Calculated properties

compound, symmetry, functional, result
TaNb4Ru5, C2/m, SevenNet-0 (machine-learned potential), Voigt–Reuss–Hill shear modulus 12.75 GPa; Hill-averaged Young's modulus 37.47 GPa; Hill-averaged Poisson ratio 0.470; vL (polycrystal) 4.550 km/s; shear sound speed (polycrystalline) 1.085 km/s; Debye temperature (elastic) 145.7 K
TiZrSrBaO6, Pmmm, SevenNet-0 (machine-learned potential), Voigt–Reuss–Hill shear modulus 84.66 GPa; Hill-averaged Young's modulus 216.0 GPa; highest Γ-point phonon frequency of the simulation cell 759.5 1/cm
NiFeMn2, P4mm, MEAM (force field), Voigt–Reuss–Hill shear modulus 48.22 GPa; Hill-averaged Young's modulus 130.9 GPa; elastic constant C11 246.4 GPa; elastic constant C12 82.15 GPa; elastic constant C13 131.2 GPa; elastic constant C33 196.7 GPa
Co3NiO6, R3, SevenNet-l3i5 (machine-learned potential), Voigt–Reuss–Hill shear modulus 50.15 GPa; Hill-averaged Young's modulus 135.8 GPa; highest Γ-point phonon frequency of the simulation cell 562.6 1/cm; ΔH_mix relative to Ni2O3 (R-3c) and Co2O3 (R-3c) -48.15 meV per atom; Hill-averaged Poisson ratio 0.354; vL (polycrystal) 6.070 km/s
RuMo3, Fm-3m, MACE-MPA-0 (machine-learned potential), Voigt–Reuss–Hill shear modulus 43.34 GPa; Hill-averaged Young's modulus 123.5 GPa; Hill-averaged Poisson ratio 0.425; vL (polycrystal) 5.576 km/s; shear sound speed (polycrystalline) 2.019 km/s; Debye temperature (elastic) 275.7 K
Sn3Ge3P7N, P-6, MACE-MPA-0 (machine-learned potential), Voigt–Reuss–Hill shear modulus 10.99 GPa; Hill-averaged Young's modulus 29.27 GPa; elastic constant C11 44.89 GPa; elastic constant C12 18.12 GPa; elastic constant C13 15.95 GPa; elastic constant C33 76.00 GPa
Ag3Cu5, I4/mmm, PET-MAD-S 1.6 (machine-learned potential), Voigt–Reuss–Hill shear modulus 45.69 GPa; Hill-averaged Young's modulus 121.2 GPa; highest Γ-point phonon frequency of the simulation cell 235.9 1/cm; Hill-averaged Poisson ratio 0.326; vL (polycrystal) 4.274 km/s; shear sound speed (polycrystalline) 2.172 km/s
AlB5P5N, P31m, PET-MAD-S 1.6 (machine-learned potential), Voigt–Reuss–Hill shear modulus 133.2 GPa; Hill-averaged Young's modulus 314.5 GPa; elastic constant C11 339.3 GPa; elastic constant C12 72.48 GPa; elastic constant C13 54.55 GPa; elastic constant C33 438.9 GPa
In4As3Sb, P-43m, r²SCAN, Voigt–Reuss–Hill shear modulus 25.76 GPa; Hill-averaged Young's modulus 66.48 GPa; elastic constant C11 75.76 GPa; elastic constant C12 41.41 GPa; elastic constant C44 33.80 GPa; Hill-averaged Poisson ratio 0.290
WVTi3Si3, P6_322, PET-MAD-S 1.6 (machine-learned potential), Voigt–Reuss–Hill shear modulus 105.5 GPa; Hill-averaged Young's modulus 260.8 GPa; highest Γ-point phonon frequency of the simulation cell 441.9 1/cm; ΔH_mix relative to Ti3V2Si3 (P63/mcm) and Ti3W2Si3 (P63/mcm) -12.12 meV per atom; Hill-averaged Poisson ratio 0.236; vL (polycrystal) 6.829 km/s
Sn2SiGe3, P3m1, PET-MAD-S 1.6 (machine-learned potential), Voigt–Reuss–Hill shear modulus 30.20 GPa; Hill-averaged Young's modulus 76.75 GPa; elastic constant C11 100.0 GPa; elastic constant C12 37.30 GPa; elastic constant C13 30.01 GPa; elastic constant C33 107.2 GPa
PtIrSi2, P2_1/m, MACE-MPA-0 (machine-learned potential), Voigt–Reuss–Hill shear modulus 91.20 GPa; Hill-averaged Young's modulus 238.7 GPa; Hill-averaged Poisson ratio 0.309; vL (polycrystal) 5.162 km/s; shear sound speed (polycrystalline) 2.714 km/s; Debye temperature (elastic) 367.5 K